Relaxed structures from a DFT study of these cases:
- Mg in place of one Si atom in the top plane of the Si-terminated ZrSi2(021) surface; axes c < a < b
- Mg in place of one Si atom 0.4 Å below the Si-terminated ZrSi2(021) surface; axes c < a < b
- Mg in place of one Si atom 5.3 Å below the Si-terminated ZrSi2(021) surface; axes c < a < b
- Mg in place of one Si atom 5.6 Å below the Si-terminated ZrSi2(021) surface; axes c < a < b

They can include metastable forms, forms that only their symmetry keeps from distorting, and reference structures, such as a clean host or a free molecule. Many lattices were held, and may come from another functional. Learned potentials proposed many of the starting structures, and made any amorphous part.

A slab (1 Mg, 31 Si and 16 Zr atoms), relaxed in rev-vdW-DF2 with the first 16 atoms held:
48
Lattice="8.4584 0 0 -1.6152 7.2137 0 0 0 25.7" pbc="T T F"
Si 7.926 1.775 5.5
Si 7.119 5.381 5.5
Si 4.59 1.028 5.852
Si 3.782 4.634 5.852
Zr 1.922 0.43 6.544
Zr 1.115 4.037 6.544
Zr 6.049 3.248 6.8
Zr 5.241 6.855 6.8
Si 3.381 2.651 7.493
Si 2.574 6.258 7.493
Si 0.045 1.904 7.844
Si -0.763 5.511 7.844
Si 6.331 1.417 8.789
Si 5.524 5.024 8.789
Si 2.995 0.67 9.141
Si 2.187 4.277 9.141
Zr 0.327 0.073 9.841
Zr -0.479 3.681 9.844
Zr 4.462 2.893 10.141
Zr 3.655 6.501 10.14
Si 1.8 2.299 10.802
Si 0.994 5.906 10.802
Si 6.896 1.546 11.128
Si 6.08 5.151 11.132
Si 4.754 1.066 12.122
Si 3.921 4.668 12.121
Si 1.395 0.316 12.462
Si 0.595 3.923 12.464
Zr 6.385 3.322 13.109
Zr 5.572 6.938 13.112
Zr 2.875 2.518 13.434
Zr 2.059 6.169 13.434
Si 0.204 1.936 14.09
Si -0.608 5.558 14.081
Si 5.357 1.206 14.484
Si 4.58 4.814 14.451
Si 2.41 4.326 15.392
Si 3.285 0.748 15.593
Si 7.43 3.557 15.789
Si 6.638 7.175 15.814
Zr 4.762 3.022 16.402
Zr 3.98 6.522 16.395
Zr 0.483 5.767 16.645
Zr 1.254 2.207 16.656
Si 7.093 1.593 17.304
Si 6.356 5.213 17.291
Si 2.64 4.376 17.75
Mg 3.409 0.765 18.415

A slab (1 Mg, 31 Si and 16 Zr atoms), relaxed in rev-vdW-DF2 with the first 16 atoms held:
48
Lattice="8.4584 0 0 -1.6152 7.2137 0 0 0 25.7" pbc="T T F"
Si 7.926 1.775 5.5
Si 7.119 5.381 5.5
Si 4.59 1.028 5.852
Si 3.782 4.634 5.852
Zr 1.922 0.43 6.544
Zr 1.115 4.037 6.544
Zr 6.049 3.248 6.8
Zr 5.241 6.855 6.8
Si 3.381 2.651 7.493
Si 2.574 6.258 7.493
Si 0.045 1.904 7.844
Si -0.763 5.511 7.844
Si 6.331 1.417 8.789
Si 5.524 5.024 8.789
Si 2.995 0.67 9.141
Si 2.187 4.277 9.141
Zr 0.327 0.073 9.844
Zr -0.479 3.682 9.848
Zr 4.464 2.894 10.139
Zr 3.657 6.501 10.139
Si 1.803 2.299 10.796
Si 0.995 5.908 10.795
Si 6.897 1.548 11.133
Si 6.082 5.15 11.138
Si 4.749 1.065 12.109
Si 3.918 4.667 12.112
Si 1.397 0.315 12.457
Si 0.599 3.922 12.457
Zr 6.382 3.32 13.129
Zr 5.567 6.935 13.119
Zr 2.885 2.517 13.429
Zr 2.063 6.171 13.427
Si 0.216 1.942 14.073
Si -0.596 5.555 14.069
Si 4.55 4.809 14.445
Si 5.321 1.192 14.474
Si 2.392 4.327 15.378
Si 3.281 0.738 15.613
Si 6.628 7.173 15.749
Si 7.445 3.555 15.801
Zr 4.739 2.999 16.406
Zr 3.968 6.53 16.415
Zr 1.267 2.207 16.622
Zr 0.481 5.768 16.616
Si 6.29 5.172 17.246
Si 7.035 1.606 17.281
Si 2.627 4.372 17.725
Mg 0.324 0.08 18.641

A slab (1 Mg, 31 Si and 16 Zr atoms), relaxed in rev-vdW-DF2 with the first 16 atoms held:
48
Lattice="8.4584 0 0 -1.6152 7.2137 0 0 0 25.7" pbc="T T F"
Si 7.926 1.775 5.5
Si 7.119 5.381 5.5
Si 4.59 1.028 5.852
Si 3.782 4.634 5.852
Zr 1.922 0.43 6.544
Zr 1.115 4.037 6.544
Zr 6.049 3.248 6.8
Zr 5.241 6.855 6.8
Si 3.381 2.651 7.493
Si 2.574 6.258 7.493
Si 0.045 1.904 7.844
Si -0.763 5.511 7.844
Si 6.331 1.417 8.789
Si 5.524 5.024 8.789
Si 2.995 0.67 9.141
Si 2.187 4.277 9.141
Zr 0.322 0.072 9.844
Zr -0.484 3.68 9.845
Zr 4.459 2.888 10.139
Zr 3.654 6.504 10.137
Si 1.792 2.293 10.804
Si 0.984 5.904 10.803
Si 6.904 1.547 11.134
Si 6.087 5.152 11.136
Si 4.78 1.072 12.142
Si 3.934 4.669 12.106
Si 1.392 0.308 12.454
Si 0.584 3.925 12.453
Zr 6.391 3.326 13.118
Zr 5.58 6.936 13.121
Zr 2.867 2.529 13.406
Zr 2.064 6.153 13.391
Si 0.185 1.931 14.135
Si -0.618 5.549 14.139
Si 4.546 4.811 14.431
Si 5.399 1.212 14.521
Si 3.217 0.705 15.402
Si 2.345 4.333 15.364
Si 7.441 3.565 15.841
Si 6.623 7.16 15.844
Zr 4.647 3.036 16.377
Zr 3.884 6.457 16.392
Zr 1.357 2.177 16.619
Zr 0.467 5.81 16.693
Si 6.299 5.184 17.35
Si 3.556 0.806 17.736
Si 2.605 4.37 17.705
Mg 6.926 1.57 17.754

A slab (1 Mg, 31 Si and 16 Zr atoms), relaxed in rev-vdW-DF2 with the first 16 atoms held:
48
Lattice="8.4584 0 0 -1.6152 7.2137 0 0 0 25.7" pbc="T T F"
Si 7.926 1.775 5.5
Si 7.119 5.381 5.5
Si 4.59 1.028 5.852
Si 3.782 4.634 5.852
Zr 1.922 0.43 6.544
Zr 1.115 4.037 6.544
Zr 6.049 3.248 6.8
Zr 5.241 6.855 6.8
Si 3.381 2.651 7.493
Si 2.574 6.258 7.493
Si 0.045 1.904 7.844
Si -0.763 5.511 7.844
Si 6.331 1.417 8.789
Si 5.524 5.024 8.789
Si 2.995 0.67 9.141
Si 2.187 4.277 9.141
Zr 0.324 0.073 9.846
Zr -0.486 3.679 9.844
Zr 4.457 2.891 10.142
Zr 3.653 6.502 10.142
Si 1.791 2.297 10.805
Si 0.984 5.902 10.805
Si 6.898 1.544 11.132
Si 6.084 5.154 11.133
Si 4.767 1.068 12.142
Si 3.934 4.671 12.119
Si 1.396 0.313 12.441
Si 0.583 3.928 12.445
Zr 6.38 3.327 13.108
Zr 5.573 6.931 13.118
Zr 2.869 2.533 13.419
Zr 2.064 6.155 13.409
Si 0.182 1.931 14.102
Si -0.628 5.553 14.136
Si 5.395 1.211 14.524
Si 4.546 4.809 14.465
Si 3.216 0.717 15.411
Si 2.367 4.326 15.399
Si 7.444 3.565 15.72
Si 6.626 7.183 15.785
Zr 4.694 3.015 16.442
Zr 3.901 6.503 16.44
Zr 1.303 2.166 16.609
Zr 0.478 5.808 16.665
Si 6.276 5.185 17.271
Si 2.624 4.37 17.734
Si 3.506 0.806 17.756
Mg 7.439 3.143 18.43

A slab (1 Mg, 31 Si and 16 Zr atoms), relaxed in rev-vdW-DF2 with the first 16 atoms held:
48
Lattice="8.4584 0 0 -1.6152 7.2137 0 0 0 25.7" pbc="T T F"
Si 7.926 1.775 5.5
Si 7.119 5.381 5.5
Si 4.59 1.028 5.852
Si 3.782 4.634 5.852
Zr 1.922 0.43 6.544
Zr 1.115 4.037 6.544
Zr 6.049 3.248 6.8
Zr 5.241 6.855 6.8
Si 3.381 2.651 7.493
Si 2.574 6.258 7.493
Si 0.045 1.904 7.844
Si -0.763 5.511 7.844
Si 6.331 1.417 8.789
Si 5.524 5.024 8.789
Si 2.995 0.67 9.141
Si 2.187 4.277 9.141
Zr 0.302 0.07 9.752
Zr -0.508 3.671 9.836
Zr 4.465 2.894 10.132
Zr 3.658 6.501 10.133
Si 1.799 2.344 10.761
Si 1.008 5.863 10.763
Si 6.913 1.5 11.17
Si 6.136 5.216 11.175
Si 4.669 1.045 12.141
Si 3.968 4.68 12.123
Mg 1.351 0.306 12.453
Si 0.54 3.909 12.466
Zr 6.325 3.307 13.131
Zr 5.44 6.91 13.198
Zr 2.849 2.623 13.451
Zr 2.079 6.062 13.455
Si 0.119 1.968 14.152
Si -0.67 5.488 14.152
Si 5.287 1.208 14.525
Si 4.495 4.779 14.526
Si 3.088 0.701 15.362
Si 2.341 4.31 15.479
Si 7.373 3.546 15.803
Si 6.551 7.156 15.847
Zr 4.656 2.934 16.504
Zr 3.837 6.557 16.481
Zr 1.214 2.171 16.726
Zr 0.408 5.771 16.726
Si 7.061 1.597 17.371
Si 6.264 5.173 17.358
Si 3.361 0.755 17.723
Si 2.57 4.37 17.81

A slab (1 Mg, 31 Si and 16 Zr atoms), relaxed in rev-vdW-DF2 with the first 16 atoms held:
48
Lattice="8.4584 0 0 -1.6152 7.2137 0 0 0 25.7" pbc="T T F"
Si 7.926 1.775 5.5
Si 7.119 5.381 5.5
Si 4.59 1.028 5.852
Si 3.782 4.634 5.852
Zr 1.922 0.43 6.544
Zr 1.115 4.037 6.544
Zr 6.049 3.248 6.8
Zr 5.241 6.855 6.8
Si 3.381 2.651 7.493
Si 2.574 6.258 7.493
Si 0.045 1.904 7.844
Si -0.763 5.511 7.844
Si 6.331 1.417 8.789
Si 5.524 5.024 8.789
Si 2.995 0.67 9.141
Si 2.187 4.277 9.141
Zr 0.307 0.081 9.873
Zr -0.511 3.659 9.865
Zr 4.464 2.976 10.071
Zr 3.691 6.428 10.069
Si 1.786 2.299 10.847
Si 0.981 5.899 10.843
Si 6.685 1.495 11.148
Si 6.061 5.148 11.163
Mg 4.195 0.94 11.922
Si 3.893 4.662 12.181
Si 1.313 0.306 12.513
Si 0.477 3.883 12.499
Zr 6.265 3.299 13.15
Zr 5.465 6.905 13.156
Zr 2.708 2.592 13.57
Zr 1.93 6.024 13.566
Si 0.073 1.916 14.141
Si -0.738 5.512 14.129
Si 5.133 1.15 14.416
Si 4.484 4.793 14.582
Si 3.083 0.689 15.491
Si 2.31 4.308 15.544
Si 7.298 3.525 15.849
Si 6.491 7.144 15.844
Zr 4.606 2.902 16.523
Zr 3.789 6.56 16.521
Zr 1.158 2.149 16.74
Zr 0.337 5.759 16.731
Si 7.012 1.567 17.349
Si 6.189 5.174 17.351
Si 3.298 0.734 17.835
Si 2.507 4.356 17.858
